Relaxed structures from a DFT study of Ta on Ni's site at the 1/2⟨110⟩ edge dislocation in Ni (Fm-3m)

They can include metastable forms and reference structures, such as a clean host or a free molecule. Learned potentials proposed many of the starting structures, and made any amorphous part.

The defect in the dipole's cell (Ni743Ta, net moment 474.2 μB), relaxed in RPBE with the first 502 atoms held:
744
Lattice="39.1815 0 0 0.065 24.6281 2.177 0 0 8.7077" pbc="T T T"
Ni 13.014 1.258 0.639
Ni 28.683 6.847 0.636
Ni 23.668 6.92 0.636
Ni 26.174 6.865 0.636
Ni 31.193 6.863 0.636
Ni 33.701 6.915 0.635
Ni 21.172 7.009 0.636
Ni 36.202 7.001 0.634
Ni 18.698 7.128 0.649
Ni 38.684 7.111 0.64
Ni 26.06 0.731 0.725
Ni 28.665 0.705 0.728
Ni 31.269 0.728 0.726
Ni 23.46 0.802 0.715
Ni 33.866 0.796 0.716
Ni 20.858 0.911 0.698
Ni 36.464 0.9 0.699
Ni 18.248 1.038 0.679
Ni 39.068 1.021 0.682
Ni 15.633 1.165 0.658
Ni 1.95 7.242 0.672
Ni 16.267 7.271 0.694
Ni 4.35 7.377 0.751
Ni 13.881 7.39 0.792
Ni 6.726 7.414 0.866
Ni 9.112 7.386 0.933
Ni 11.504 7.396 0.901
Ni 17.029 3.124 1.344
Ni 3.725 3.226 1.322
Ni 14.4 3.247 1.309
Ni 6.372 3.305 1.284
Ni 9.052 3.316 1.261
Ni 11.738 3.307 1.273
Ni 25.069 15.135 1.347
Ni 24.807 2.797 1.403
Ni 27.382 2.752 1.409
Ni 29.956 2.751 1.409
Ni 32.53 2.794 1.404
Ni 22.227 2.881 1.39
Ni 35.106 2.874 1.392
Ni 19.637 2.994 1.37
Ni 37.691 2.981 1.375
Ni 1.107 3.103 1.352
Ni 24.971 8.947 1.364
Ni 27.45 8.913 1.356
Ni 29.931 8.911 1.356
Ni 32.411 8.943 1.363
Ni 22.498 9.021 1.375
Ni 34.887 9.013 1.372
Ni 20.04 9.131 1.393
Ni 37.35 9.117 1.386
Ni 0.614 9.246 1.412
Ni 17.6 9.268 1.424
Ni 32.336 15.127 1.351
Ni 22.64 15.215 1.405
Ni 34.765 15.207 1.408
Ni 20.211 15.354 1.45
Ni 15.171 9.404 1.471
Ni 12.743 9.474 1.529
Ni 17.768 15.489 1.479
Ni 7.706 5.32 1.839
Ni 10.4 5.315 1.826
Ni 4.979 5.29 1.928
Ni 13.115 5.297 1.888
Ni 28.704 17.22 1.934
Ni 18.449 5.08 2.047
Ni 2.304 5.186 2.016
Ni 15.824 5.208 1.991
Ni 26.314 17.205 1.98
Ni 31.092 17.194 1.988
Ni 26.131 4.813 2.101
Ni 28.675 4.793 2.104
Ni 31.219 4.811 2.102
Ni 23.583 4.872 2.093
Ni 33.765 4.868 2.095
Ni 21.026 4.964 2.076
Ni 36.318 4.956 2.081
Ni 38.884 5.065 2.058
Ni 23.775 11.042 2.103
Ni 26.235 10.99 2.083
Ni 28.695 10.974 2.074
Ni 31.156 10.986 2.083
Ni 33.618 11.035 2.101
Ni 21.322 11.14 2.126
Ni 36.073 11.129 2.122
Ni 23.938 17.223 2.092
Ni 33.468 17.216 2.102
Ni 18.88 11.273 2.152
Ni 16.441 11.41 2.183
Ni 21.547 17.353 2.184
Ni 19.109 17.493 2.223
Ni 27.405 23.308 2.239
Ni 30.05 23.306 2.238
Ni 24.772 23.355 2.228
Ni 32.679 23.351 2.227
Ni 35.293 23.446 2.207
Ni 22.154 23.455 2.208
Ni 19.539 23.582 2.188
Ni 16.931 23.709 2.169
Ni 16.941 1.103 2.846
Ni 14.324 1.217 2.825
Ni 29.938 6.85 2.813
Ni 24.92 6.888 2.813
Ni 27.428 6.852 2.813
Ni 32.447 6.885 2.813
Ni 22.418 6.961 2.812
Ni 34.953 6.954 2.812
Ni 19.931 7.065 2.817
Ni 37.446 7.053 2.812
Ni 0.732 7.174 2.829
Ni 17.476 7.196 2.843
Ni 27.479 13.049 2.788
Ni 29.92 13.046 2.789
Ni 25.035 13.074 2.814
Ni 32.365 13.067 2.815
Ni 34.812 13.142 2.85
Ni 22.589 13.151 2.85
Ni 27.362 0.712 2.904
Ni 29.968 0.711 2.905
Ni 24.76 0.761 2.898
Ni 32.568 0.757 2.899
Ni 35.164 0.845 2.885
Ni 22.16 0.853 2.884
Ni 19.554 0.973 2.865
Ni 37.765 0.959 2.868
Ni 3.156 7.313 2.882
Ni 15.07 7.342 2.914
Ni 20.15 13.279 2.883
Ni 17.709 13.417 2.911
Ni 5.539 7.412 2.986
Ni 12.693 7.405 3.028
Ni 20.642 19.477 3.014
Ni 18.051 19.599 2.978
Ni 7.917 7.398 3.088
Ni 10.31 7.385 3.107
Ni 34.149 19.347 3.078
Ni 23.295 19.355 3.089
Ni 26.022 19.294 3.191
Ni 28.723 19.287 3.222
Ni 31.426 19.287 3.182
Ni 7.709 3.316 3.446
Ni 10.396 3.313 3.439
Ni 38.988 3.041 3.541
Ni 18.335 3.058 3.535
Ni 2.413 3.166 3.515
Ni 15.718 3.189 3.505
Ni 5.044 3.275 3.48
Ni 13.074 3.287 3.467
Ni 26.21 8.926 3.536
Ni 28.69 8.908 3.532
Ni 31.171 8.923 3.536
Ni 23.733 8.979 3.546
Ni 33.65 8.973 3.544
Ni 26.282 15.124 3.499
Ni 28.702 15.123 3.478
Ni 31.123 15.117 3.502
Ni 28.669 2.746 3.586
Ni 23.518 2.835 3.574
Ni 26.095 2.769 3.584
Ni 31.243 2.767 3.585
Ni 33.817 2.83 3.576
Ni 20.934 2.935 3.558
Ni 36.397 2.925 3.561
Ni 21.267 9.072 3.56
Ni 36.121 9.061 3.555
Ni 18.818 9.197 3.583
Ni 38.576 9.179 3.574
Ni 16.385 9.34 3.623
Ni 23.854 15.164 3.553
Ni 33.551 15.156 3.557
Ni 21.427 15.282 3.606
Ni 35.98 15.273 3.609
Ni 18.992 15.424 3.644
Ni 13.957 9.45 3.677
Ni 16.54 15.546 3.665
Ni 32.739 21.32 3.747
Ni 22.068 21.431 3.714
Ni 35.373 21.423 3.711
Ni 19.453 21.563 3.685
Ni 16.857 21.684 3.663
Ni 24.708 21.325 3.751
Ni 27.382 21.292 3.781
Ni 30.07 21.288 3.779
Ni 9.055 5.318 4.001
Ni 11.751 5.312 4.023
Ni 6.346 5.315 4.052
Ni 14.48 5.262 4.12
Ni 27.507 17.217 4.121
Ni 29.9 17.211 4.126
Ni 19.742 5.019 4.241
Ni 37.598 5.008 4.248
Ni 0.997 5.125 4.218
Ni 17.145 5.144 4.201
Ni 3.63 5.245 4.156
Ni 25.125 17.199 4.21
Ni 32.28 17.189 4.22
Ni 24.858 4.838 4.275
Ni 27.404 4.798 4.28
Ni 29.947 4.797 4.28
Ni 32.491 4.835 4.277
Ni 22.306 4.915 4.263
Ni 35.04 4.909 4.266
Ni 25.005 11.011 4.269
Ni 27.465 10.979 4.253
Ni 29.926 10.977 4.254
Ni 32.387 11.005 4.269
Ni 22.548 11.086 4.291
Ni 34.847 11.077 4.288
Ni 20.1 11.204 4.315
Ni 37.297 11.19 4.31
Ni 17.661 11.343 4.344
Ni 22.747 17.28 4.322
Ni 34.66 17.274 4.329
Ni 15.63 23.765 4.337
Ni 15.22 11.467 4.377
Ni 20.335 17.426 4.386
Ni 17.874 17.554 4.407
Ni 26.086 23.325 4.412
Ni 28.728 23.302 4.417
Ni 31.367 23.322 4.411
Ni 23.463 23.399 4.395
Ni 33.986 23.393 4.394
Ni 20.846 23.517 4.375
Ni 36.598 23.506 4.375
Ni 18.234 23.647 4.355
Ni 18.248 1.038 5.032
Ni 39.068 1.021 5.036
Ni 15.633 1.165 5.012
Ni 13.014 1.258 4.993
Ni 28.683 6.847 4.99
Ni 23.668 6.92 4.989
Ni 26.174 6.865 4.99
Ni 31.193 6.863 4.99
Ni 33.701 6.915 4.989
Ni 21.172 7.009 4.99
Ni 36.202 7.001 4.988
Ni 18.698 7.128 5.003
Ni 38.684 7.111 4.994
Ni 1.95 7.242 5.026
Ni 16.267 7.271 5.048
Ni 28.699 13.046 4.962
Ni 23.811 13.104 5.009
Ni 26.257 13.056 4.975
Ni 31.142 13.051 4.976
Ni 33.589 13.097 5.01
Ni 21.369 13.211 5.044
Ni 36.033 13.2 5.043
Ni 26.06 0.731 5.079
Ni 28.665 0.706 5.082
Ni 31.269 0.728 5.08
Ni 23.46 0.802 5.069
Ni 33.866 0.796 5.069
Ni 20.858 0.911 5.052
Ni 36.464 0.9 5.053
Ni 4.35 7.376 5.105
Ni 13.881 7.39 5.146
Ni 18.93 13.349 5.075
Ni 16.486 13.479 5.1
Ni 16.768 19.653 5.144
Ni 6.726 7.414 5.22
Ni 21.957 19.413 5.221
Ni 35.48 19.403 5.214
Ni 19.341 19.54 5.171
Ni 9.112 7.386 5.287
Ni 11.504 7.395 5.255
Ni 24.656 19.314 5.321
Ni 32.793 19.306 5.309
Ni 27.377 19.29 5.393
Ni 30.069 19.285 5.389
Ni 6.372 3.305 5.638
Ni 9.051 3.316 5.615
Ni 11.738 3.307 5.626
Ni 22.227 2.881 5.744
Ni 35.106 2.874 5.746
Ni 19.637 2.994 5.724
Ni 37.691 2.981 5.728
Ni 1.107 3.103 5.706
Ni 17.029 3.124 5.698
Ni 3.725 3.226 5.675
Ni 14.4 3.247 5.663
Ni 24.971 8.947 5.717
Ni 27.45 8.913 5.71
Ni 29.931 8.911 5.71
Ni 32.411 8.943 5.716
Ni 22.498 9.021 5.729
Ni 34.887 9.013 5.726
Ni 20.04 9.131 5.746
Ni 37.35 9.117 5.739
Ni 25.069 15.135 5.701
Ni 27.492 15.124 5.66
Ni 29.911 15.119 5.662
Ni 32.336 15.127 5.705
Ni 24.807 2.797 5.757
Ni 27.382 2.752 5.762
Ni 29.956 2.751 5.763
Ni 32.53 2.794 5.758
Ni 0.614 9.246 5.765
Ni 17.6 9.268 5.778
Ni 15.171 9.404 5.825
Ni 22.64 15.215 5.758
Ni 34.765 15.207 5.761
Ni 20.211 15.354 5.804
Ni 17.768 15.489 5.833
Ni 18.153 21.625 5.85
Ni 12.743 9.474 5.883
Ni 26.041 21.301 5.946
Ni 31.409 21.295 5.943
Ni 23.384 21.371 5.908
Ni 34.06 21.365 5.905
Ni 20.758 21.497 5.875
Ni 28.726 21.289 5.962
Ni 7.706 5.32 6.193
Ni 10.4 5.315 6.18
Ni 13.115 5.297 6.241
Ni 15.824 5.208 6.345
Ni 4.98 5.29 6.282
Ni 26.314 17.205 6.333
Ni 28.704 17.22 6.288
Ni 31.092 17.194 6.342
Ni 23.583 4.872 6.447
Ni 33.765 4.868 6.449
Ni 21.026 4.964 6.43
Ni 36.318 4.956 6.435
Ni 18.449 5.08 6.401
Ni 38.884 5.065 6.412
Ni 2.304 5.186 6.37
Ni 26.235 10.99 6.437
Ni 28.695 10.974 6.428
Ni 31.156 10.986 6.437
Ni 23.938 17.223 6.446
Ni 26.131 4.813 6.455
Ni 28.675 4.793 6.458
Ni 31.219 4.811 6.456
Ni 23.775 11.042 6.457
Ni 33.618 11.035 6.455
Ni 21.322 11.14 6.479
Ni 36.073 11.129 6.476
Ni 18.88 11.273 6.506
Ni 16.441 11.41 6.537
Ni 33.468 17.216 6.456
Ni 21.547 17.353 6.537
Ni 19.539 23.582 6.542
Ni 16.931 23.709 6.523
Ni 19.109 17.493 6.577
Ni 27.405 23.308 6.593
Ni 30.05 23.306 6.592
Ni 24.772 23.355 6.582
Ni 32.679 23.351 6.581
Ni 35.293 23.446 6.561
Ni 22.154 23.455 6.562
Ni 27.479 13.049 7.142
Ni 29.92 13.046 7.142
Ni 35.164 0.845 7.239
Ni 22.16 0.853 7.238
Ni 19.554 0.973 7.219
Ni 37.765 0.959 7.222
Ni 16.941 1.103 7.2
Ni 14.324 1.217 7.179
Ni 29.938 6.85 7.167
Ni 24.92 6.888 7.167
Ni 27.428 6.852 7.167
Ni 32.447 6.885 7.167
Ni 22.418 6.961 7.166
Ni 34.953 6.954 7.166
Ni 19.931 7.065 7.171
Ni 37.446 7.053 7.167
Ni 0.732 7.174 7.183
Ni 17.476 7.196 7.197
Ni 3.156 7.313 7.236
Ni 25.035 13.074 7.168
Ni 32.365 13.067 7.169
Ni 34.812 13.142 7.204
Ni 22.589 13.151 7.204
Ni 20.15 13.279 7.237
Ni 27.362 0.712 7.258
Ni 29.968 0.711 7.259
Ni 24.76 0.761 7.252
Ni 32.568 0.757 7.253
Ni 15.07 7.342 7.268
Ni 5.539 7.412 7.34
Ni 17.709 13.417 7.265
Ni 18.051 19.599 7.332
Ni 7.917 7.398 7.442
Ni 12.694 7.405 7.382
Ni 34.149 19.347 7.432
Ni 23.294 19.354 7.442
Ni 20.642 19.477 7.368
Ni 10.31 7.385 7.461
Ni 26.022 19.294 7.545
Ni 31.426 19.287 7.536
Ni 28.723 19.288 7.576
Ni 5.044 3.275 7.834
Ni 7.709 3.316 7.8
Ni 10.396 3.314 7.793
Ni 13.074 3.287 7.821
Ni 28.702 15.123 7.833
Ni 28.669 2.746 7.94
Ni 23.518 2.835 7.928
Ni 26.095 2.769 7.938
Ni 31.243 2.767 7.939
Ni 33.817 2.83 7.93
Ni 20.934 2.935 7.912
Ni 36.397 2.925 7.915
Ni 38.988 3.041 7.895
Ni 18.335 3.058 7.889
Ni 2.413 3.167 7.869
Ni 15.718 3.19 7.859
Ni 26.21 8.926 7.89
Ni 28.69 8.908 7.886
Ni 31.171 8.923 7.89
Ni 23.733 8.979 7.9
Ni 33.65 8.973 7.898
Ni 21.267 9.072 7.914
Ni 36.121 9.061 7.909
Ni 18.818 9.197 7.937
Ni 38.576 9.179 7.928
Ni 26.282 15.124 7.853
Ni 31.123 15.117 7.856
Ni 23.854 15.164 7.907
Ni 33.551 15.156 7.911
Ni 16.385 9.34 7.977
Ni 13.957 9.45 8.031
Ni 21.427 15.282 7.961
Ni 35.98 15.273 7.963
Ni 18.992 15.424 7.998
Ni 16.54 15.546 8.019
Ni 19.453 21.563 8.038
Ni 16.857 21.684 8.016
Ni 24.707 21.325 8.105
Ni 27.382 21.292 8.135
Ni 30.069 21.288 8.133
Ni 32.739 21.32 8.101
Ni 22.068 21.431 8.067
Ni 35.373 21.423 8.065
Ni 6.346 5.315 8.406
Ni 9.054 5.318 8.355
Ni 11.751 5.312 8.377
Ni 3.63 5.245 8.51
Ni 14.48 5.262 8.474
Ni 27.507 17.217 8.475
Ni 29.901 17.211 8.48
Ni 24.858 4.838 8.629
Ni 27.404 4.798 8.634
Ni 29.947 4.797 8.635
Ni 32.491 4.835 8.631
Ni 22.306 4.915 8.617
Ni 35.04 4.909 8.62
Ni 19.742 5.019 8.595
Ni 37.598 5.008 8.602
Ni 0.997 5.125 8.572
Ni 17.145 5.144 8.556
Ni 25.005 11.011 8.623
Ni 27.465 10.979 8.608
Ni 29.926 10.976 8.608
Ni 32.387 11.005 8.623
Ni 22.548 11.086 8.645
Ni 34.847 11.077 8.642
Ni 25.125 17.2 8.564
Ni 32.28 17.189 8.575
Ni 20.1 11.204 8.669
Ni 37.297 11.19 8.664
Ni 17.661 11.343 8.698
Ni 15.22 11.467 8.731
Ni 22.747 17.28 8.676
Ni 34.66 17.274 8.683
Ni 20.335 17.426 8.74
Ni 23.463 23.399 8.749
Ni 33.986 23.393 8.749
Ni 20.846 23.517 8.729
Ni 36.598 23.506 8.729
Ni 18.234 23.647 8.709
Ni 15.63 23.765 8.691
Ni 17.874 17.554 8.761
Ni 26.086 23.325 8.766
Ni 28.728 23.303 8.771
Ni 31.367 23.322 8.765
Ni 28.699 13.046 9.315
Ni 26.258 13.056 9.329
Ni 31.142 13.051 9.331
Ni 23.811 13.104 9.363
Ni 33.589 13.097 9.364
Ni 21.369 13.211 9.398
Ni 36.033 13.2 9.397
Ni 18.93 13.349 9.429
Ni 16.486 13.479 9.454
Ni 19.341 19.54 9.525
Ni 16.768 19.653 9.498
Ni 21.957 19.413 9.576
Ni 35.48 19.403 9.569
Ni 24.656 19.314 9.675
Ni 27.377 19.289 9.747
Ni 30.069 19.285 9.744
Ni 32.793 19.306 9.663
Ni 27.492 15.124 10.014
Ni 29.911 15.119 10.016
Ni 20.758 21.497 10.229
Ni 18.153 21.625 10.204
Ni 26.041 21.301 10.3
Ni 28.726 21.289 10.316
Ni 31.409 21.295 10.297
Ni 23.384 21.371 10.262
Ni 34.06 21.365 10.259
Ni 5.107 1.248 0.642
Ni 7.735 1.299 0.628
Ni 10.381 1.302 0.628
Ni 2.493 1.147 0.662
Ni 3.045 9.379 1.455
Ni 5.475 9.469 1.512
Ni 37.192 15.34 1.451
Ni 0.45 15.469 1.478
Ni 2.906 15.572 1.493
Ni 5.373 15.618 1.498
Ni 15.312 15.593 1.494
Ni 7.895 15.653 1.505
Ni 10.368 15.686 1.511
Ni 12.842 15.66 1.504
Ni 7.902 9.482 1.559
Ni 10.321 9.477 1.566
Ni 38.518 11.255 2.146
Ni 6.52 23.878 2.139
Ni 9.127 23.906 2.137
Ni 11.73 23.881 2.141
Ni 1.776 11.387 2.175
Ni 4.218 11.491 2.211
Ni 6.668 11.542 2.246
Ni 13.998 11.509 2.218
Ni 35.859 17.344 2.189
Ni 38.29 17.478 2.226
Ni 1.565 17.59 2.234
Ni 16.635 17.608 2.233
Ni 4.054 17.681 2.233
Ta 6.609 17.741 2.235
Ni 11.664 17.743 2.233
Ni 14.148 17.693 2.233
Ni 9.165 17.76 2.233
Ni 37.901 23.569 2.189
Ni 1.324 23.691 2.17
Ni 3.92 23.804 2.152
Ni 14.331 23.814 2.152
Ni 11.552 11.55 2.251
Ni 9.113 11.552 2.264
Ni 3.8 1.202 2.83
Ni 6.418 1.28 2.811
Ni 9.056 1.305 2.805
Ni 11.701 1.286 2.81
Ni 1.188 1.085 2.85
Ni 37.252 13.265 2.881
Ni 0.511 13.398 2.908
Ni 2.961 13.515 2.932
Ni 15.261 13.53 2.934
Ni 10.409 19.816 2.943
Ni 12.947 19.776 2.949
Ni 5.418 13.579 2.956
Ni 7.883 13.612 2.973
Ni 10.342 13.627 2.97
Ni 12.803 13.599 2.955
Ni 36.787 19.465 3.011
Ni 0.186 19.584 2.979
Ni 2.74 19.691 2.958
Ni 15.493 19.702 2.959
Ni 5.277 19.802 2.955
Ni 7.876 19.846 2.951
Ni 1.831 9.314 3.608
Ni 38.413 15.409 3.644
Ni 6.55 21.849 3.634
Ni 11.705 21.845 3.639
Ni 14.277 21.781 3.647
Ni 9.146 21.889 3.642
Ni 4.26 9.435 3.659
Ni 6.689 9.483 3.717
Ni 9.112 9.48 3.745
Ni 11.531 9.48 3.729
Ni 1.683 15.53 3.664
Ni 4.155 15.624 3.678
Ni 6.634 15.642 3.714
Ni 14.075 15.634 3.677
Ni 9.115 15.698 3.691
Ni 11.599 15.683 3.685
Ni 37.98 21.549 3.685
Ni 1.387 21.67 3.665
Ni 3.951 21.794 3.654
Ni 0.556 11.322 4.337
Ni 2.615 23.756 4.342
Ni 5.219 23.847 4.32
Ni 7.823 23.899 4.313
Ni 10.435 23.906 4.32
Ni 13.033 23.854 4.324
Ni 2.997 11.448 4.369
Ni 5.443 11.525 4.407
Ni 12.775 11.536 4.413
Ni 7.891 11.551 4.436
Ni 10.331 11.557 4.438
Ni 37.072 17.414 4.39
Ni 0.347 17.538 4.41
Ni 2.83 17.642 4.41
Ni 5.329 17.714 4.443
Ni 12.893 17.723 4.411
Ni 15.39 17.654 4.411
Ni 7.889 17.754 4.443
Ni 10.393 17.758 4.408
Ni 39.201 23.632 4.357
Ni 2.494 1.144 5.016
Ni 5.107 1.247 4.995
Ni 7.735 1.298 4.982
Ni 10.379 1.299 4.982
Ni 38.472 13.332 5.072
Ni 1.734 13.46 5.096
Ni 4.191 13.56 5.12
Ni 11.573 13.617 5.14
Ni 14.033 13.571 5.122
Ni 1.468 19.638 5.145
Ni 4.016 19.735 5.129
Ni 14.217 19.743 5.13
Ni 6.578 19.79 5.109
Ni 9.137 19.82 5.119
Ni 11.674 19.799 5.123
Ni 6.651 13.587 5.16
Ni 9.111 13.63 5.15
Ni 38.084 19.526 5.169
Ni 3.046 9.381 5.808
Ni 37.194 15.341 5.805
Ni 0.454 15.471 5.832
Ni 2.914 15.579 5.846
Ni 15.31 15.595 5.848
Ni 2.678 21.722 5.834
Ni 15.566 21.736 5.831
Ni 5.26 21.806 5.807
Ni 12.989 21.817 5.82
Ni 7.839 21.854 5.802
Ni 10.418 21.86 5.816
Ni 5.475 9.469 5.866
Ni 7.902 9.483 5.913
Ni 10.321 9.48 5.919
Ni 5.391 15.651 5.874
Ni 7.877 15.687 5.881
Ni 10.36 15.693 5.864
Ni 12.838 15.662 5.858
Ni 36.679 21.486 5.874
Ni 0.095 21.61 5.851
Ni 38.517 11.254 6.499
Ni 1.775 11.387 6.528
Ni 35.859 17.345 6.543
Ni 37.9 23.569 6.543
Ni 1.321 23.692 6.527
Ni 3.923 23.798 6.505
Ni 14.331 23.815 6.507
Ni 6.521 23.878 6.487
Ni 9.124 23.9 6.491
Ni 11.733 23.882 6.498
Ni 4.219 11.496 6.564
Ni 6.668 11.541 6.605
Ni 11.554 11.549 6.604
Ni 13.999 11.508 6.571
Ni 9.111 11.558 6.617
Ni 38.297 17.478 6.58
Ni 1.588 17.591 6.588
Ni 16.635 17.608 6.587
Ni 4.064 17.679 6.587
Ni 6.609 17.737 6.586
Ni 11.642 17.744 6.587
Ni 14.141 17.693 6.587
Ni 9.155 17.758 6.587
Ni 1.189 1.083 7.203
Ni 3.8 1.201 7.182
Ni 6.419 1.28 7.164
Ni 9.057 1.304 7.158
Ni 11.7 1.285 7.163
Ni 37.251 13.265 7.234
Ni 0.509 13.397 7.261
Ni 2.957 13.512 7.283
Ni 15.261 13.53 7.288
Ni 5.418 13.589 7.314
Ni 7.883 13.622 7.331
Ni 10.346 13.624 7.322
Ni 12.805 13.598 7.308
Ni 0.19 19.583 7.332
Ni 2.749 19.686 7.314
Ni 15.491 19.701 7.312
Ni 5.302 19.765 7.284
Ni 7.853 19.808 7.28
Ni 10.4 19.811 7.299
Ni 12.943 19.774 7.302
Ni 36.789 19.465 7.364
Ni 1.831 9.313 7.962
Ni 4.26 9.434 8.012
Ni 38.412 15.408 7.997
Ni 1.679 15.527 8.017
Ni 4.144 15.614 8.031
Ni 14.076 15.633 8.03
Ni 6.634 15.676 8.049
Ni 9.126 15.688 8.044
Ni 11.602 15.681 8.039
Ni 37.981 21.549 8.039
Ni 1.391 21.667 8.018
Ni 3.977 21.765 7.998
Ni 11.7 21.842 7.993
Ni 14.276 21.781 8.001
Ni 6.55 21.858 7.967
Ni 9.122 21.859 7.986
Ni 6.689 9.483 8.07
Ni 9.112 9.478 8.098
Ni 11.531 9.479 8.083
Ni 0.554 11.32 8.69
Ni 2.993 11.44 8.72
Ni 37.072 17.414 8.742
Ni 5.331 17.712 8.731
Ni 7.887 17.751 8.731
Ni 39.204 23.631 8.711
Ni 2.624 23.747 8.691
Ni 5.22 23.845 8.674
Ni 7.823 23.897 8.667
Ni 10.427 23.896 8.67
Ni 13.031 23.853 8.677
Ni 5.442 11.522 8.76
Ni 7.891 11.548 8.789
Ni 10.336 11.547 8.789
Ni 12.777 11.534 8.766
Ni 0.347 17.537 8.762
Ni 2.831 17.636 8.766
Ni 12.893 17.722 8.762
Ni 15.39 17.654 8.763
Ni 10.392 17.752 8.765
Ni 38.47 13.331 9.426
Ni 1.73 13.457 9.45
Ni 6.578 19.824 9.446
Ni 4.175 13.531 9.467
Ni 6.65 13.598 9.495
Ni 9.126 13.6 9.497
Ni 11.578 13.614 9.494
Ni 14.034 13.57 9.475
Ni 38.085 19.526 9.522
Ni 1.472 19.636 9.499
Ni 4.031 19.727 9.48
Ni 14.216 19.742 9.483
Ni 9.122 19.812 9.47
Ni 11.67 19.796 9.476
Ni 36.679 21.486 10.227
Ni 0.097 21.609 10.204
Ni 2.685 21.719 10.184
Ni 15.566 21.736 10.185
Ni 5.26 21.818 10.167
Ni 12.988 21.816 10.173
Ni 7.839 21.866 10.162
Ni 10.411 21.857 10.166
